Computed values

Sc3SnO (P4/mbm) by optB86b-vdW (remark: doubtful: it includes the strain energy of another functional's geometry) => formation energy per atom -1.65 eV per atom